Calculated properties

| crystal | system | method | remark | ΔRA relative to the clean boundary [fΩ m²] | ASR (area-specific resistance) [fΩ m²] | average electron reflection coefficient [%] | Landauer G/A [×10¹⁵ S/m²] |
|---|---|---|---|---|---|---|---|
| hcp Ru (11-22)[1-100] symmetrical tilt grain boundary containing O | interstitial, 1.06 solute atoms per nm² | PBEsol + Landauer transport | the same calculation in r2SCAN missed its lab check on pure metals' clean boundaries; may not be converged | 0.075 | 0.469 | 43.9 | 0.9376 |
| B at the Σ7 (321) symmetric tilt boundary with a [-111] tilt axis in bcc molybdenum | interstitial, 5.38 solute atoms per nm² | LAK + Landauer transport | the same calculation in r2SCAN missed its lab check on pure metals' clean boundaries; the solute changed the boundary's structure; may not be converged | 0.166 | 0.967 | 52.6 | 0.5435 |